Computed values

* Sc₂N (P3̄m1, #164), on the lattice of Sc2O: vdW-DF-cx density of electronic states g(E) within roughly 0.2 eV on either side of the Fermi level 0.926 states/eV per atom, mean carrier speed at the Fermi energy 2.432 10⁵ m/s
* MnPtNi₄ (Cmmm, #65), +1.5% uniaxial strain along [100], other dimensions held: r²SCAN minimum optical phonon frequency ω_min at the Γ point (imaginary modes negative) 133.4 1/cm
* TaNb₂Si₂ (P4/mbm, #127): HSE bulk modulus B 217 GPa
* Pt₅Ga (P6̄2m, #189): GGA-PBEsol (remark: without LO-TO splitting) ω_max(Γ) 185 1/cm
* wurtzite MgTe (P63mc), -0.75% biaxial strain in the (0001) plane: HSE calculated Eg 3.32 eV; vs lab value: unstrained MgTe (β, wurtzite, P63mc): band gap = 3.49 eV (direct)
* MnV₃P₂ (I4mm, #107): LDA mean atomic volume 12.0 A^3/atom
* AlBN₂ (Pmn2₁, #31), at 12 GPa: vdW-DF3-opt1 mean atomic volume 7.7 A^3/atom
* SrAl2S4 (Cccm): GGA-PBEsol mean atomic volume 22.8 A^3/atom
* NaGaSe₂ (P3̄m1, #164): HSE calculated Eg 1.66 eV
* MgHg₄SeTe₄ (Imm2, #44): HSE calculated lowest direct bandgap 0.324 eV
* C54 titanium disilicide (Fddd, #70), +1.2% uniaxial strain along [100]: HSE density of electronic states g(E) within roughly 0.2 eV on either side of the Fermi level 0.276 states/eV per atom, strain energy per atom 1.842 meV/atom, uniaxial stress σ (positive in tension) 3.609 GPa
* CaTa₂O₆ (calcium metatantalate) (P4/mmm, #123): GGA-PBEsol (remark: without LO-TO splitting) ω_max(Γ) 913 1/cm